At the LAK on r²SCAN geometries level, a Ga atom (with a share of the trapped electrons; neighbours O at 1.87, 1.97 and 1.98 Å; nearest metal Zn at 2.60 Å; 1.54 Å from the defect) at an O vacancy with one H 2.0 Å away (charge -1; as H on metal; the missing O was bonded to 2 Ga and 2 Zn; the metals nearest to the vacant site are Ga at 1.5 Å, Zn at 1.6 Å, Ga at 2.0 Å, Zn at 2.7 Å and Zn at 2.8 Å) in amorphous Ga-Zn oxide (Ga:Zn = 2:1) (remark: such values missed their lab check; a learned potential made the glass; metals trap two of the electrons) shows a quadrupole coupling C_Q of ⁷¹Ga of -27.1 MHz and a field-gradient asymmetry η of 0.43.

At the r²SCAN with semicore states level, a Ga atom (bonded to 4 O at 1.81 to 1.92 Å) in amorphous indium gallium zinc oxide with an atomic ratio of In:Ga:Zn = 2:3:1 (defect-free, quenched sample 7) (remark: such values missed their lab check; a learned potential made the glass) shows a quadrupole coupling C_Q of ⁷¹Ga of 16.9 MHz.